Simulation summary

Formula; Symmetry; Theory; Result
GaAu4Mg3; P4/mmm; r²SCAN; "nearest neighbours (Au–Ga) 2.80 Å; nearest neighbours (Mg–Au) 2.80 Å"
ordered CsBa0.5Sr0.5F3; P2_1/c; r²SCAN; "quadrupole coupling size (Ba) 12.8 MHz; highest NQR line (Ba) 6.47 MHz; field gradient Vzz (Sr) 0.94 ×10²¹ V/m²; field gradient's asymmetry (Sr) 0.15; quadrupole coupling size (Sr) 6.96 MHz; highest NQR line (Sr) 1.16 MHz"
In2NbTi; P4/mmm; r²SCAN; resistivity times mean free path along worst axis 21.4 ×10⁻¹⁶ Ω m²
Pd2Co7La3; R-3m; r²SCAN with spin–orbit coupling; "magnetic anisotropy constant 1.36 MJ/m³; magnetic anisotropy energy 0.24 meV per magnetic atom; spin magnetisation 0.10 T"
WRb2F7; C2/c; r²SCAN+U; "mean Bader charge (Rb) 0.93 e; mean Bader charge (W) 3.17 e; mean Bader charge (F) -0.72 e"
Pb2Cl3F; C2/m; r²SCAN+rVV10; distance to the next valence band 0.04 eV
Ag6ScCa; C2/m; r²SCAN; "interband ε2 (0.5 eV) 97; interband ε2 (0.75 eV) 54; interband ε2 (1 eV) 28; interband ε2 (1.25 eV) 18; interband ε2 (1.5 eV) 13; interband ε2 (2 eV) 11"
MnCs2O4; Cc; r²SCAN+U; mean electron effective mass 12.00 electron masses